DFT results

crystal; space group; theory; calculated bandgap energy [eV]
triclinic C₁₇H₁₄O; #2; DFT-HSE06; 2.68
SrLa3P4; P2/c; DFT-HSE06; 0.00
hexagonal LaPdP; #194; DFT-HSE06; 0.00
tetragonal Cs₂PtO₂; #139; DFT-HSE06; 2.94
orthorhombic Ca₂In₃Bi₃; #47; r2SCAN+rVV10; 0.00
monoclinic CsNaPbS₂; #12; DFT-HSE06; 2.41
triclinic InV(BF₄)F₂; #1; DFT-HSE06; 3.46
orthorhombic Ti₃VO₈; #21; DFT-HSE06; 2.58